Simulation summary

When an In atom (bonded to 4 O; to 5 O without the defect; 2.14 Å from the defect) at an O vacancy with one H 2.7 Å away (charge -1; as H on metal; the missing O was bonded to 3 In; the metals nearest to the vacant site are Ga at 1.6 Å, In at 2.1 Å, In at 2.1 Å, In at 2.2 Å and In at 3.9 Å) in amorphous oxide with a metal composition of In:Ga:Zn = 10:1:1 is calculated with r²SCAN (remark: such values missed their lab check, which had only other elements; a learned potential made the glass; it may ionize in a larger cell; metals trap two of the electrons, and in HSE06 such forms are almost never as stable as charge +1), the ¹¹⁵In quadrupolar coupling constant C_Q is 206 MHz and the asymmetry parameter of the nuclear quadrupole interaction is 0.83.
When cubic In2O3 (space group Ia-3) in which Ta replaces 1.56% of the In atoms (4.8×10²⁰ cm⁻³) (periodic array of neutral dopants, site beside 6 O, at the undoped r2SCAN lattice, site symmetry 2, no spin-orbit coupling) is calculated with r²SCAN (remark: not checked against measurements; another form is close in energy, and other methods may prefer it), the electron–dopant scattering potential (rms matrix element × cell volume) for states 0.54 Å⁻¹ apart and 0.99 eV from the band edge is 47 eV Å³.
When an In atom (bonded to 5 O; 3.02 Å from the defect) at an O vacancy holding two H (charge +2; as one H on metal and a hydroxyl; the missing O was bonded to 2 In and 2 Ga; nearest metals Ga at 1.9 Å, Ga at 2.4 Å, In at 2.5 Å, In at 3.0 Å and In at 3.4 Å) in amorphous In-Ga-Zn oxide (In:Ga:Zn = 2:3:1) is calculated with HSE06 on r2SCAN geometries (remark: such values missed their lab check, which had only other elements; a learned potential made the glass), the ¹¹⁵In quadrupolar coupling constant C_Q is 324 MHz.
When a Ru atom (bonded to 7 C, and to N and Si of the surface) of intact adsorbed RuCp2 on beta-Si3N4 (0001) (clean surface) (coverage 0.67 per nm²) is calculated with PBEsol ΔSCF on r2SCAN+rVV10 geometries (remark: its lab check passed, but had no case like this; the surface is metastable, as it has a lower form; partly dissociated, with a bond stretched by over 18%; its calibration, in a metal, may not carry over; less sure, as electrons probably drifted into a level that the hole pulls down; less sure for a transition metal in a compound), the binding energy E_b of the ruthenium 3d5/2 level with respect to the vacuum level of the surface without adsorbates (calibrated to one measured line) is 286.44 eV.
We ran PBEsol at r2SCAN's lattice on the Be_Ga-Si_Ga associate in cubic gallium arsenide (charge 0, Cs symmetry, local vibrational mode: the 2nd highest of 6) and found that its vibrational wavenumber in the harmonic approximation using a cell with 64 sites and a single k point is 488 1/cm.
We ran PBEsol + non-self-consistent spin-orbit coupling on rescaled r2SCAN geometries on a free-standing 0.45 nm diameter [100] nanowire of ZrN [Fm-3m] (6 atoms per repeat, as Zr3N3) (remark: run without spin, though it may be magnetic) and found that its DOS at E_F is 0.924 states/(eV atom).
When a suspended (101)-oriented film, 1.19 nm in thickness, of molybdenum disilicide (MoSi2) [I4/mmm, No. 139] (12 atomic layers, both faces Si-terminated and cut 0.99 Å above the next Mo layer, with 7.4 O atoms/nm² adsorbed in an ordered layer on the top face) is calculated with RPBE on rescaled r2SCAN geometries, the N(E_F) per atom of the conductor is 0.672 states/(eV atom).
We ran r2SCAN+rVV10 on a free-standing ZrO2 slab (parent phase: polar orthorhombic Pca21, orientation: (100), cation layers: 6) (polar axis c, with 4 H2O taken up on each face per 26 Å² cell) (remark: not checked against measurements; the bare film is only metastable; some molecules are loosely bound and turn easily; sensitive to the arrangement of H) and found that its ionisation potential shift relative to the clean slab (measured from the bulk valence band maximum, averaged over the two faces) is -1.29 eV.
When the band of the antisymmetric Ru-O stretch of O bonded to In and three Ru (2 modes per cell) at the reacting site after the step InMe3 → InMe2* + Me* on (2×2)-O/Ru(0001), 0.25 ML in hcp hollow sites (1.0 nm² cell) is calculated with rev-vdW-DF2 (remark: not checked against measurements; the product may have lower forms), the infrared intensity per cell for polarization perpendicular to the surface is 0.2 km/mol.
When an O atom (bonded to 2 In and 2 Zn at 1.98 to 2.23 Å) in amorphous In-Zn oxide (In:Zn = 2:1) (defect-free, quenched sample 6) is calculated with LAK on r2SCAN geometries (remark: such values missed their lab check; a learned potential made the glass), the ¹⁷O quadrupole coupling constant (C_Q) is 1.24 MHz.
When the aqueous cleavage of the Si-Si bond of SiHF2-SiH3 (a cluster model of silicon) by HF2⁻ with NH4⁺ (3 further explicit waters, etchant at 1 mol/L, its parts already together, associative path) is calculated with ωB97M-V/C-PCM//B3LYP-D4 (remark: this method missed its lab check; in ωB97M-V/SMD it lies below a neighboring minimum, so is no barrier from that side), the Gibbs energy ΔG of the 2-fold H-transfer transition state TS4 referenced to the separate reactants at 25 °C is 39.2 kJ mol⁻¹.
When vacancy-assisted palladium migration in hafnium nitride (HfN) [Fm-3m, No. 225] (on N's site, paired with a vacancy of N) is calculated with RPBE on r2SCAN geometries (remark: the same calculation in r2SCAN missed its lab check), the activation energy of diffusion at a fixed vacancy concentration is 2.99 eV.